Formula & Space group & System & Method & Result \\
\hline
tetragonal FeMoNiRh & I4̄m2 & (100) surface, thickness t = 5.5 Å & DFT-PBEsol & density of states within about 0.2 eV of the Fermi energy 1.100 states/eV per atom; DOS spin polarization near EF -18.56 %; largest local spin magnetic moment μ_spin 2.916 μ_B \\
tetragonal Al₅Ni₂Zr & I4/mmm & (100) surface, thickness t = 8.0 Å & SG4 & density of states within about 0.2 eV of the Fermi energy 0.513 states/eV per atom \\